Within r²SCAN, Mg8Pd2Au [C2/m] is found to have a reflectance (450 nm) of 73 %, a reflectance (550 nm) of 77 %, a reflectance (633 nm) of 78 % and a reflectance (650 nm) of 77 %. SnGeS<sub>2</sub> [Pmm2] was studied in r²SCAN, where its reflectance (450 nm) equals 52 %, its reflectance (550 nm) equals 49 %, its reflectance (633 nm) equals 47 % and its reflectance (650 nm) equals 46 %. YSn [Pnma] was studied in r²SCAN, where its reflectance (450 nm) equals 46 %, its reflectance (550 nm) equals 45 %, its reflectance (633 nm) equals 45 % and its reflectance (650 nm) equals 45 %. CaRuIr2Ga4 [R-3m] was studied in r²SCAN, where its reflectance (450 nm) equals 49 %, its reflectance (550 nm) equals 49 %, its reflectance (633 nm) equals 52 % and its reflectance (650 nm) equals 52 %. Within r²SCAN, HfNbFe<sub>2</sub> [Fm-3m] is found to have a reflectance (450 nm) of 58 %, a reflectance (550 nm) of 56 %, a reflectance (633 nm) of 59 % and a reflectance (650 nm) of 58 %. La<sub>3</sub>Rh<sub>2</sub>Ga<sub>3</sub> [P-62m] was studied in r²SCAN, where its reflectance (450 nm) equals 47 %, its reflectance (550 nm) equals 57 %, its reflectance (633 nm) equals 58 % and its reflectance (650 nm) equals 59 %. Within r²SCAN, Ag<sub>5</sub>ScSe<sub>4</sub> [C2/m] is found to have a reflectance (450 nm) of 35 %, a reflectance (550 nm) of 37 %, a reflectance (633 nm) of 39 % and a reflectance (650 nm) of 38 %. Within r²SCAN, La<sub>2</sub>InGa<sub>2</sub> [Cmmm] is found to have a reflectance (450 nm) of 50 %, a reflectance (550 nm) of 56 %, a reflectance (633 nm) of 56 % and a reflectance (650 nm) of 56 %. CaNi4Al8 [I4/mmm] was studied in r²SCAN, where its reflectance (450 nm) equals 55 %, its reflectance (550 nm) equals 46 %, its reflectance (633 nm) equals 46 % and its reflectance (650 nm) equals 47 %. cubic perovskite BaGeO<sub>3</sub> [Pm-3m] was studied in r²SCAN, where its reflectance (450 nm) equals 13 %, its reflectance (550 nm) equals 14 %, its reflectance (633 nm) equals 14 % and its reflectance (650 nm) equals 14 %. ScZr<sub>2</sub>N<sub>3</sub> [Immm] was studied in r²SCAN, where its reflectance (450 nm) equals 10 %, its reflectance (550 nm) equals 86 %, its reflectance (633 nm) equals 91 % and its reflectance (650 nm) equals 91 %. Hf<sub>4</sub>C<sub>3</sub>N [R-3m] was studied in r²SCAN, where its reflectance (450 nm) equals 36 %, its reflectance (550 nm) equals 31 %, its reflectance (633 nm) equals 28 % and its reflectance (650 nm) equals 29 %. Rh2AgZn3 [Cmmm] was studied in r²SCAN, where its reflectance (450 nm) equals 49 %, its reflectance (550 nm) equals 56 %, its reflectance (633 nm) equals 57 % and its reflectance (650 nm) equals 57 %. SrNi2GeAs [I4mm] was studied in r²SCAN, where its reflectance (450 nm) equals 37 %, its reflectance (550 nm) equals 49 %, its reflectance (633 nm) equals 50 % and its reflectance (650 nm) equals 49 %. Within r²SCAN, L10 PtZn is found to have a reflectance (450 nm) of 48 %, a reflectance (550 nm) of 56 %, a reflectance (633 nm) of 61 % and a reflectance (650 nm) of 62 %. Within r²SCAN, LaCuGa [P-6m2] is found to have a reflectance (450 nm) of 50 %, a reflectance (550 nm) of 47 %, a reflectance (633 nm) of 56 % and a reflectance (650 nm) of 58 %. Within r²SCAN, YSc<sub>2</sub>PtGa<sub>3</sub>Ge<sub>2</sub> [Amm2] is found to have a reflectance (450 nm) of 55 %, a reflectance (550 nm) of 53 %, a reflectance (633 nm) of 52 % and a reflectance (650 nm) of 52 %. Within r²SCAN, SrZn<sub>3</sub> [Cmcm] is found to have a reflectance (450 nm) of 55 %, a reflectance (550 nm) of 53 %, a reflectance (633 nm) of 56 % and a reflectance (650 nm) of 58 %. Within r2SCAN+rVV10, Ba<sub>2</sub>YS<sub>3</sub> [C2/m] is found to have a reflectance (450 nm) of 11 %, a reflectance (550 nm) of 6 %, a reflectance (633 nm) of 2 % and a reflectance (650 nm) of 1 %. Within r2SCAN+rVV10, Ca<sub>2</sub>PdAl [R3m] is found to have a reflectance (450 nm) of 62 %, a reflectance (550 nm) of 62 %, a reflectance (633 nm) of 71 % and a reflectance (650 nm) of 72 %. Pt<sub>2</sub>AgB [R-3m] was studied in r²SCAN, where its reflectance (450 nm) equals 41 %, its reflectance (550 nm) equals 48 %, its reflectance (633 nm) equals 61 % and its reflectance (650 nm) equals 62 %. Ca2Ni7AlP3 [I-4m2] was studied in r²SCAN, where its reflectance (450 nm) equals 47 %, its reflectance (550 nm) equals 53 %, its reflectance (633 nm) equals 55 % and its reflectance (650 nm) equals 56 %. Within r²SCAN, Ba<sub>3</sub>Pd<sub>2</sub>Ga<sub>2</sub> [Immm] is found to have a reflectance (450 nm) of 50 %, a reflectance (550 nm) of 54 %, a reflectance (633 nm) of 56 % and a reflectance (650 nm) of 56 %. YPd<sub>2</sub>Al<sub>2</sub> [P4/nmm] was studied in r²SCAN, where its reflectance (450 nm) equals 45 %, its reflectance (550 nm) equals 60 %, its reflectance (633 nm) equals 73 % and its reflectance (650 nm) equals 74 %.